Simulation summary

According to CCSD(T)//ωB97X-D3(BJ), gaseous MoMeCl (name: chloro(methyl)molybdenum) (remark: not checked against measurements) has a vertical IP of 8.23 eV, an adiabatic ionization energy of 8.09 eV, an adiabatic electron affinity EA_ad of 1.60 eV and an anion vertical electron detachment energy (VEDE) of 2.44 eV.